Simulation summary

Crystal & Case & Theory & Remark & Result \\
\hline
alpha-cristobalite SiO2 (101) surface carrying 4.9 × 10¹⁴ single silanols/cm² & band of the O-H stretch of OH bonded to Hf and Si (one mode per cell) at the reacting site before the step O-HfCl2(OH)* + H2O → O-HfCl(OH)2* + HCl (earlier: HfCl4 binds at O-H and loses Cl as HCl, then H2O replaces the grafted group's Cl with OH, releasing HCl), 1.6 nm² supercell & rev-vdW-DF2 & - & mean bond length ⟨r⟩ of the stretching bonds 0.979 Å \\
bare (110)-oriented Mo & band of the C-H stretch of CH2 bonded to two Mo and O (the higher in wavenumber of 2 such; one mode per cell) at the reacting site after the step OMe* → H2C=O* + H* (earlier: OMe is adsorbed alone), 1.1 nm² supercell & DFT-PBEsol & the product may have lower forms & mean bond length ⟨r⟩ of the stretching bonds 1.109 Å \\
clean amorphous InGaZnO4 surface & band of the antisymmetric C-H stretch of CH3 bonded to Al (2 modes per cell) at the reacting site after the step AlMe2* → AlMe* + Me* (earlier: AlMe3 monomer dissociates at its bond to Me), 1.2 nm² supercell & DFT-PBEsol & one small patch, and a learned potential made the glass; the product may have lower forms & mean bond length ⟨r⟩ of the stretching bonds 1.104 Å \\
bare Ru(0001) & band of the antisymmetric Pt-C stretch of CH3 bonded to Pt (2 modes per cell) at the reacting site after the step Pt(MeCp)Me3 → C9H15Pt* + H* (Pt(MeCp)Me3 dissociates at a C-H bond of the ring's methyl), 1.0 nm² cell & r2SCAN+rVV10 & the product may have lower forms & mean bond length ⟨r⟩ of the stretching bonds 2.038 Å; axial component of the bond's Cartesian interatomic force constant 11.1 eV/Å² \\
hydroxylated m-HfO2(001) with 7.6 bridging OH/nm² & band of the antisymmetric Hf-O stretch of O bonded to three Hf (mixed with the skeletal bend at Hf bonded to six O; skeletal bend at Hf bonded to seven O; the higher in wavenumber of 2 such; one mode per cell) at the reacting site before the step O-H* + O-HfCl3* → (O)2HfCl2* + HCl (earlier: HfCl4 binds at O-H and loses Cl as HCl; one surface proton had also moved), 1.1 nm² supercell & rev-vdW-DF2 & - & mean bond length ⟨r⟩ of the stretching bonds 2.108 Å \\
β-Si3N4(0001) with NH2 and NH coverages of 6.0 and 6.0 nm⁻² & band of the symmetric N-H stretch of NH2 bonded to Hf (one mode per cell) at the reacting site before the step N-Hf(NH2)(NMe2)2* + NH3 → N-Hf(NH2)2(NMe2)* + HNMe2 (earlier: Hf(NMe2)4 binds at N-H and loses NMe2 as HNMe2, then NH3 replaces the grafted group's NMe2 with NH2, releasing HNMe2), 1.5 nm² supercell & DFT-PBEsol & - & mean bond length ⟨r⟩ of the stretching bonds 1.023 Å \\
hydroxylated α-Al2O3(0001) with a bridging OH density of 15.3 nm⁻² & band of the C-H stretch of CH bonded to two C and Ru (the higher in wavenumber of 2 such; one mode per cell) at the reacting site after the step Ru(chd)(CO)3 → Ru(chd)(CO)2* + CO (chd = 1,3-cyclohexadiene), 1.4 nm² supercell & rev-vdW-DF2 & the product may have lower forms & mean bond length ⟨r⟩ of the stretching bonds 1.094 Å \\
Si(100)-(2×1), with one NH2 and one H on each dimer, and every NH2 on the same side of the row & band of the N-H stretch of NH bonded to Hf and Si (one mode per cell) at the reacting site after the step N-H* + Hf(NEtMe)4 → N-Hf(NEtMe)3* + HNEtMe, 1.2 nm² cell & r2SCAN+rVV10 & the product may have lower forms & mean bond length ⟨r⟩ of the stretching bonds 1.018 Å; axial component of the bond's Cartesian interatomic force constant 40.5 eV/Å² \\
TiN(111) with a full layer of O where the next N would be and H on 1/3 of those O & band of the Mo-O stretch of O bonded to Mo and three Ti (mixed with the symmetric Ti-O stretch of O bonded to Mo and three Ti; one mode per cell) at the reacting site after the step O-H* + MoO2Cl2 → O-MoO2Cl* + HCl, 0.9 nm² supercell & r2SCAN+rVV10 & an idealized termination; the product may have lower forms & mean bond length ⟨r⟩ of the stretching bonds 1.911 Å; axial component of the bond's Cartesian interatomic force constant 13.4 eV/Å²; fraction of the band's vibrational character from the assigned motion 64 % \\
bare (111)-oriented Rh & band of the antisymmetric C-H stretch of CH3 bonded to C (one mode per cell) at the reacting site before the step Et* + H* → C2H6 (earlier: C2H6 dissociates at a bond to H), 1.0 nm² supercell & rev-vdW-DF2 & - & mean bond length ⟨r⟩ of the stretching bonds 1.101 Å \\
(10-10) face of AlN whose topmost Al atoms each carry one OH and whose topmost N atoms each carry one H & band of the Al-O stretch of OH bonded to Al and Hf (one mode per cell) at the reacting site after the step O-H* + HfCl4 → O-HfCl3* + HCl, 0.9 nm² supercell & DFT-PBEsol & the product may have lower forms & mean bond length ⟨r⟩ of the stretching bonds 1.781 Å \\
bare (0001)-oriented Co & band of the Mo-Cl stretch of Cl bonded to Mo (one mode per cell) at the reacting site after the step MoO2Cl2 → MoOCl2* + O*, 0.8 nm² supercell & DFT-PBEsol & the product may have lower forms & mean bond length ⟨r⟩ of the stretching bonds 2.262 Å \\
otherwise H-covered Ge(110) & band of the Ge-H stretch of GeH bonded to three Ge (2 modes per cell) beside the reacting site before the step Si2H6(g) → Si2H5* + H* (at two bonded surface atoms (bare Ge and bare Ge)), 1.4 nm² cell & r2SCAN+rVV10 & - & mean bond length ⟨r⟩ of the stretching bonds 1.547 Å; axial component of the bond's Cartesian interatomic force constant 14.5 eV/Å² \\